Relaxed structures from a DFT study of the reaction Y* + 2 Zn(CH3)2(g) → [2 Zn in Y's place, with 1 CH3 adsorbed]* + Y(CH3)3(g) at a top Y atom (originally bonded to 5 O) on bare bixbyite Y2O3(111)

They can include metastable forms and reference structures, such as a clean host or a free molecule. Learned potentials proposed many of the starting structures, and made any amorphous part.

A slab (CH3O72Y47Zn2), relaxed in r2SCAN+rVV10 with the first 40 atoms held:
125
Lattice="14.9658 0 0 -7.4829 12.9608 0 0 0 27.5" pbc="T T F"
O -0.028 6.558 6
O -1.793 9.699 6
O 1.81 9.658 6
O 3.585 6.307 6.317
O -3.818 6.697 6.316
O 0.222 12.912 6.317
O 9.199 3.11 6.449
O 7.665 6.412 6.45
O 10.955 0.029 6.457
O 5.573 3.434 6.451
O 2.027 3.454 6.459
O 9.457 9.473 6.458
Y -0.003 8.639 6.75
Y 7.278 2.026 6.811
Y 9.565 5.29 6.811
Y 5.596 5.64 6.811
Y -1.866 5.791 6.893
Y 3.394 8.45 6.894
Y -1.538 11.675 6.894
Y 11.103 2.109 7.04
Y 3.754 2.286 7.041
Y 1.62 5.534 7.039
Y 7.582 8.562 7.041
Y -3.504 8.785 7.039
Y 1.873 11.597 7.039
Y 0.318 2.337 7.259
Y -5.621 11.512 7.259
Y 5.294 12.068 7.259
O 1.976 0.774 7.368
O 13.301 1.325 7.368
O 7.161 10.857 7.368
O 5.379 0.816 7.641
O 11.563 4.25 7.64
O 5.496 7.889 7.642
O -0.355 4.382 7.806
O 3.86 10.463 7.805
O -3.515 11.071 7.805
O -1.696 7.598 8.076
O 1.743 7.694 8.076
O -0.058 10.624 8.076
O 7.538 2.28 8.97
O 5.682 5.281 8.982
O 9.207 5.399 8.979
O 11.002 1.894 9.206
O 3.615 2.485 9.211
O 7.821 8.573 9.215
O 2.036 12.123 9.337
O 0.283 2.112 9.441
O 2.006 5.132 9.359
O -4.042 8.661 9.356
O -5.806 11.649 9.441
O 5.51 12.162 9.445
Y 2.131 0.879 9.834
Y 5.572 1.339 9.806
Y 13.124 1.414 9.831
Y 10.996 4.157 9.828
Y 5.866 7.447 9.819
Y 7.169 10.666 9.834
Y 0 4.327 10.009
Y 7.487 4.307 10.043
Y -3.744 10.802 10.018
Y 3.743 10.806 10.022
Y 9.104 1.173 10.184
Y 3.951 4.478 10.225
Y 1.84 7.228 10.204
Y 9.386 7.296 10.212
Y -2.124 7.774 10.187
Y 0.313 10.928 10.198
O -0.284 6.532 10.608
O 1.988 9.444 10.604
O -1.685 9.958 10.596
O -2.006 3.516 10.669
O 5.445 9.464 10.68
O -3.453 12.947 10.681
O 7.131 0.05 10.796
O 11.354 6.169 10.8
O 3.975 6.741 10.825
O 5.731 3.24 11.038
O 9.267 3.344 11.028
O 7.434 6.344 11.082
O 13.138 0.986 11.987
O 1.677 1.053 11.963
O 7.52 10.986 11.964
O 0.321 4.253 12.236
O -3.976 10.526 12.237
O 3.638 11.145 12.248
O 9.49 0.616 12.3
O 3.393 4.396 12.4
O 9.586 7.823 12.377
O 1.669 7.309 12.674
O -1.939 7.88 12.673
O 0.32 10.734 12.665
Y -0.304 6.307 12.788
Y 2.19 9.53 12.782
Y -1.857 10.105 12.776
Zn 9.252 2.664 12.896
Y -1.643 3.136 12.947
Y 7.396 0.08 12.968
Y 11.25 6.432 12.962
Y 3.889 6.527 12.998
Y 5.603 10.004 13.001
Y -3.988 12.823 12.991
Y 1.862 2.855 13.148
Y 9.008 9.927 13.135
Y 11.518 0.201 13.157
Y 5.444 3.346 13.208
Y 14.944 0.011 13.284
Y 7.751 6.572 13.263
O 7.376 2.251 13.418
O 11.137 2.535 13.635
O -2.052 5.184 13.611
O 5.796 5.522 13.573
O 4.011 8.611 13.582
O -1.972 12.149 13.558
O 3.828 1.949 13.701
O 7.262 8.653 13.695
O 9.566 5.273 13.793
O -0.018 2.099 14.01
O -5.715 11.91 14.024
O 5.642 11.965 14.035
Zn 10.645 4.021 14.893
C 11.055 4.067 16.794
H 12.06 3.678 16.976
H 11.002 5.078 17.203
H 10.355 3.449 17.362

A slab (CH3O72Y47Zn2), relaxed in r2SCAN+rVV10 with the first 40 atoms held:
125
Lattice="14.9658 0 0 -7.4829 12.9608 0 0 0 27.5" pbc="T T F"
O -0.028 6.558 6
O -1.793 9.699 6
O 1.81 9.658 6
O 3.585 6.307 6.317
O -3.818 6.697 6.316
O 0.222 12.912 6.317
O 9.199 3.11 6.449
O 7.665 6.412 6.45
O 10.955 0.029 6.457
O 5.573 3.434 6.451
O 2.027 3.454 6.459
O 9.457 9.473 6.458
Y -0.003 8.639 6.75
Y 7.278 2.026 6.811
Y 9.565 5.29 6.811
Y 5.596 5.64 6.811
Y -1.866 5.791 6.893
Y 3.394 8.45 6.894
Y -1.538 11.675 6.894
Y 11.103 2.109 7.04
Y 3.754 2.286 7.041
Y 1.62 5.534 7.039
Y 7.582 8.562 7.041
Y -3.504 8.785 7.039
Y 1.873 11.597 7.039
Y 0.318 2.337 7.259
Y -5.621 11.512 7.259
Y 5.294 12.068 7.259
O 1.976 0.774 7.368
O 13.301 1.325 7.368
O 7.161 10.857 7.368
O 5.379 0.816 7.641
O 11.563 4.25 7.64
O 5.496 7.889 7.642
O -0.355 4.382 7.806
O 3.86 10.463 7.805
O -3.515 11.071 7.805
O -1.696 7.598 8.076
O 1.743 7.694 8.076
O -0.058 10.624 8.076
O 7.538 2.282 8.969
O 5.676 5.284 8.98
O 9.208 5.41 8.975
O 11.007 1.896 9.207
O 3.614 2.485 9.211
O 7.821 8.57 9.217
O 2.037 12.13 9.341
O 0.285 2.112 9.441
O 2.004 5.134 9.358
O -4.045 8.659 9.362
O -5.805 11.647 9.44
O 5.512 12.161 9.444
Y 2.133 0.876 9.833
Y 5.576 1.339 9.807
Y 13.124 1.412 9.827
Y 11 4.157 9.819
Y 5.859 7.45 9.817
Y 7.169 10.664 9.833
Y 0.002 4.326 10.006
Y 7.484 4.304 10.025
Y -3.742 10.801 10.019
Y 3.739 10.81 10.023
Y 9.114 1.185 10.218
Y 3.949 4.478 10.222
Y 1.834 7.231 10.204
Y 9.385 7.293 10.214
Y -2.124 7.776 10.191
Y 0.314 10.941 10.202
O -0.287 6.528 10.611
O 1.984 9.446 10.603
O -1.682 9.958 10.6
O -2.003 3.516 10.666
O 5.443 9.464 10.677
O -3.451 12.943 10.68
O 7.135 0.064 10.806
O 11.355 6.166 10.796
O 3.969 6.742 10.826
O 5.731 3.245 11.033
O 9.27 3.357 11.009
O 7.426 6.343 11.076
O 1.679 1.042 11.962
O 13.14 0.981 11.983
O 7.525 10.972 11.965
O 0.323 4.248 12.236
O -3.976 10.513 12.238
O 3.639 11.137 12.249
O 9.498 0.62 12.312
O 3.389 4.392 12.396
O 9.586 7.784 12.408
O 1.657 7.306 12.677
O -1.955 7.862 12.672
O 0.323 10.738 12.666
Y -0.313 6.301 12.79
Y 2.187 9.534 12.781
Y -1.849 10.105 12.78
Zn 9.219 2.94 12.947
Y -1.616 3.114 12.93
Y 11.236 6.384 12.949
Y 7.422 0.114 12.977
Y 3.876 6.526 12.998
Y 5.598 9.997 12.998
Y -3.983 12.812 12.99
Y 1.869 2.844 13.144
Y 9.009 9.91 13.138
Y 11.506 0.206 13.156
Y 5.437 3.344 13.202
Y 7.734 6.543 13.241
Y 7.463 12.955 13.284
O 7.384 2.292 13.419
O -1.961 12.153 13.547
O 9.542 5.069 13.624
O -2.063 5.154 13.622
O 5.785 5.519 13.574
O 4.005 8.606 13.584
O 3.829 1.941 13.7
O 11.177 2.519 13.675
O 7.257 8.627 13.68
O -0.005 2.084 14.011
O -5.713 11.892 14.025
O 5.642 11.957 14.031
Zn 10.841 3.978 14.885
C 11.033 4.617 16.705
H 11.091 5.71 16.73
H 11.939 4.228 17.174
H 10.181 4.325 17.322

A slab (CH3O72Y47Zn2), relaxed in r2SCAN+rVV10 with the first 40 atoms held:
125
Lattice="14.9658 0 0 -7.4829 12.9608 0 0 0 27.5" pbc="T T F"
O -0.028 6.558 6
O -1.793 9.699 6
O 1.81 9.658 6
O 3.585 6.307 6.317
O -3.818 6.697 6.316
O 0.222 12.912 6.317
O 9.199 3.11 6.449
O 7.665 6.412 6.45
O 10.955 0.029 6.457
O 5.573 3.434 6.451
O 2.027 3.454 6.459
O 9.457 9.473 6.458
Y -0.003 8.639 6.75
Y 7.278 2.026 6.811
Y 9.565 5.29 6.811
Y 5.596 5.64 6.811
Y -1.866 5.791 6.893
Y 3.394 8.45 6.894
Y -1.538 11.675 6.894
Y 11.103 2.109 7.04
Y 3.754 2.286 7.041
Y 1.62 5.534 7.039
Y 7.582 8.562 7.041
Y -3.504 8.785 7.039
Y 1.873 11.597 7.039
Y 0.318 2.337 7.259
Y -5.621 11.512 7.259
Y 5.294 12.068 7.259
O 1.976 0.774 7.368
O 13.301 1.325 7.368
O 7.161 10.857 7.368
O 5.379 0.816 7.641
O 11.563 4.25 7.64
O 5.496 7.889 7.642
O -0.355 4.382 7.806
O 3.86 10.463 7.805
O -3.515 11.071 7.805
O -1.696 7.598 8.076
O 1.743 7.694 8.076
O -0.058 10.624 8.076
O 7.554 2.277 8.977
O 5.687 5.271 8.982
O 9.21 5.37 8.985
O 10.994 1.91 9.215
O 3.62 2.492 9.206
O 7.807 8.577 9.206
O -4.037 8.669 9.334
O 2.031 12.111 9.349
O 0.277 2.106 9.436
O 2.014 5.121 9.355
O -5.811 11.662 9.437
O 5.506 12.155 9.454
Y 2.133 0.88 9.825
Y 5.574 1.338 9.805
Y 13.114 1.408 9.812
Y 5.865 7.446 9.816
Y 11.005 4.203 9.87
Y 7.187 10.663 9.875
Y 0.012 4.315 9.991
Y -3.741 10.806 10.014
Y 3.738 10.787 10.024
Y 7.491 4.308 10.056
Y 9.106 1.155 10.173
Y 3.959 4.474 10.222
Y 1.839 7.22 10.197
Y 9.387 7.302 10.175
Y -2.116 7.778 10.183
Y 0.275 10.905 10.215
O -0.267 6.495 10.585
O 1.968 9.434 10.616
O -1.716 9.967 10.629
O 4.028 0.01 10.668
O -1.996 3.51 10.662
O 5.447 9.456 10.697
O 7.128 0.04 10.799
O 3.969 6.737 10.823
O 11.334 6.243 10.859
O 5.738 3.234 11.051
O 9.281 3.347 11.098
O 7.414 6.333 11.074
O 13.127 0.987 11.984
O 1.668 1.074 11.956
O 7.536 10.973 12.008
O -4.019 10.597 12.193
O 9.484 0.581 12.309
O 0.276 4.237 12.257
O 9.464 7.907 12.262
O 3.628 11.128 12.254
O 3.376 4.39 12.394
O -1.797 7.875 12.554
O 1.636 7.275 12.677
O 0.282 10.711 12.709
Y -0.321 6.291 12.755
Y 2.161 9.515 12.79
Zn 9.183 2.504 12.888
Y -1.601 3.092 12.897
Y -1.976 10.081 12.872
Y 7.362 0.014 12.973
Y 3.876 6.518 12.995
Y 5.623 9.986 13.011
Y -4.001 12.843 12.975
Y -3.738 6.917 13.082
Y 11.527 0.146 13.152
Y 1.867 2.852 13.16
Y 5.441 3.344 13.215
Y 7.723 6.641 13.258
Y 9.096 9.92 13.26
Y 7.475 12.946 13.281
O 7.349 2.203 13.471
O -2.314 5.144 13.602
O 5.788 5.525 13.57
O 3.994 8.598 13.574
O -2.007 12.157 13.569
O 3.82 1.968 13.715
O 11.138 2.471 13.688
O 7.262 8.676 13.762
O -0.025 2.093 14.014
O 9.618 5.621 13.981
O -5.702 11.967 14.049
O 5.643 11.954 14.044
Zn 10.86 4.265 14.087
C -3.683 8.857 14.875
H -2.899 9.56 15.22
H -4.552 9.249 15.436
H -3.442 7.951 15.465

A slab (CH3O72Y47Zn2), relaxed in r2SCAN+rVV10 with the first 40 atoms held:
125
Lattice="14.9658 0 0 -7.4829 12.9608 0 0 0 27.5" pbc="T T F"
O -0.028 6.558 6
O -1.793 9.699 6
O 1.81 9.658 6
O 3.585 6.307 6.317
O -3.818 6.697 6.316
O 0.222 12.912 6.317
O 9.199 3.11 6.449
O 7.665 6.412 6.45
O 10.955 0.029 6.457
O 5.573 3.434 6.451
O 2.027 3.454 6.459
O 9.457 9.473 6.458
Y -0.003 8.639 6.75
Y 7.278 2.026 6.811
Y 9.565 5.29 6.811
Y 5.596 5.64 6.811
Y -1.866 5.791 6.893
Y 3.394 8.45 6.894
Y -1.538 11.675 6.894
Y 11.103 2.109 7.04
Y 3.754 2.286 7.041
Y 1.62 5.534 7.039
Y 7.582 8.562 7.041
Y -3.504 8.785 7.039
Y 1.873 11.597 7.039
Y 0.318 2.337 7.259
Y -5.621 11.512 7.259
Y 5.294 12.068 7.259
O 1.976 0.774 7.368
O 13.301 1.325 7.368
O 7.161 10.857 7.368
O 5.379 0.816 7.641
O 11.563 4.25 7.64
O 5.496 7.889 7.642
O -0.355 4.382 7.806
O 3.86 10.463 7.805
O -3.515 11.071 7.805
O -1.696 7.598 8.076
O 1.743 7.694 8.076
O -0.058 10.624 8.076
O 7.536 2.292 8.969
O 5.679 5.274 8.984
O 9.207 5.404 8.984
O 11.009 1.888 9.203
O 3.622 2.491 9.212
O 7.819 8.574 9.214
O 2.029 12.122 9.33
O 0.294 2.114 9.438
O 2.007 5.136 9.362
O -4.05 8.654 9.368
O -5.798 11.65 9.44
O 5.505 12.157 9.439
Y 2.136 0.88 9.834
Y 5.571 1.347 9.802
Y 13.14 1.412 9.829
Y 11.009 4.153 9.821
Y 5.847 7.457 9.805
Y 7.173 10.67 9.834
Y 0.001 4.323 10.019
Y -3.739 10.802 10.018
Y 3.741 10.801 10.016
Y 7.497 4.312 10.054
Y 9.108 1.174 10.162
Y 3.95 4.484 10.223
Y 1.819 7.234 10.203
Y 9.377 7.297 10.23
Y -2.156 7.756 10.214
Y 0.307 10.938 10.202
O -0.303 6.534 10.605
O 1.971 9.45 10.605
O -1.679 9.942 10.608
O -2.002 3.512 10.669
O 5.45 9.467 10.676
O -3.442 12.946 10.669
O 7.129 0.078 10.815
O 3.957 6.748 10.827
O 11.315 6.142 10.853
O 9.292 3.342 11.02
O 5.749 3.235 11.059
O 7.399 6.368 11.062
O 13.238 0.943 11.953
O 1.712 1.067 11.965
O 7.547 10.989 11.958
O 0.353 4.271 12.235
O -3.955 10.543 12.239
O 3.644 11.127 12.231
O 9.493 0.588 12.267
O 3.42 4.395 12.401
O 9.566 7.807 12.411
O 1.648 7.327 12.682
O -2.022 7.863 12.686
O 0.327 10.778 12.674
Y -0.339 6.312 12.785
Y 2.19 9.547 12.782
Y -1.855 10.103 12.785
Zn 9.492 2.606 12.852
Y 7.425 0.121 12.973
Y -1.654 3.115 12.972
Y 11.169 6.306 13.028
Y 3.838 6.539 13.001
Y 5.605 10.031 12.995
Y -3.963 12.84 12.984
Y 11.57 0.194 13.117
Y 9.032 9.95 13.146
Y 1.871 2.866 13.151
Y 5.442 3.383 13.21
Y 7.632 6.698 13.224
Y 0.006 0.021 13.282
O 7.547 2.428 13.52
O 11.281 2.378 13.535
O -1.939 12.177 13.545
O -2.043 5.188 13.586
O 5.757 5.546 13.613
O 4.016 8.616 13.57
O 3.867 1.966 13.703
O 7.259 8.748 13.745
O 9.266 5.301 13.828
O 0.013 2.101 14.023
O -5.676 11.925 14.026
O 5.672 11.969 14.034
Zn 8.496 3.974 14.901
H 6.987 2.937 16.649
C 7.997 3.353 16.661
H 8.678 2.557 16.972
H 8.037 4.14 17.416
